Calculated properties

Formula  Symmetry  System  Theory  Remark  Result
SrIr2As2  I4/mmm  (100) surface, 6.1 Å film  DFT-LDA  doubtful  work function Φ 4.06 eV
(010)-oriented Y₃GeTe₂ surface  C2/m, No. 12  12.7 Å film  r²SCAN  -  work function Φ 3.35 eV
(110)-oriented AlFeMnTi surface  F-43m, No. 216  4.1 Å film  GGA-PBEsol  doubtful  surface energy σ 2.33 J/m2
NaSO2Br  P21/m  neutral S-on-Br antisite, 30-atom cell  r²SCAN  -  net spin magnetic moment per cell 0.999 μB; max. atomic spin moment ms 0.188 μB
(010)-oriented ordered Hg₀.₄Zn₀.₆Te surface  Cm, No. 8  4.4 Å film  HSEsol  doubtful: the step to a band edge, which was taken from another method's bands, may not hold here  CBM depth below vacuum 3.27 eV
MoSi2  -  (101) film, about 12 Å thick, with As for the outermost Si  GGA-PBEsol  -  average DOS within approximately ±0.2 eV of the Fermi level 0.222 states/eV per atom
Mo₂V₂Ge₃Si₅  Amm2, No. 38  Hf at the vanadium position (next to 3 Ge and 7 Si), 1 in 6  HSE  -  average DOS within approximately ±0.4 eV of the Fermi level 0.257 states/eV per atom
WC-type HfS  P-6m2  P substituting for S, 1 in 18  HSE  doubtful: it includes the strain energy of another functional's geometry  substitution energy 0.42 eV